Simulation summary

Formula	Space group	Method	Remark	Formation energy referenced to the Cm phases of BaSrTi2O6 and BaSrHf2O6 [meV atom⁻¹]
orthorhombic BaHfO6SrTi	Pmm2	r²SCAN+D3(BJ)	doubtful: the cell and its end members may not have kept one structure	7.000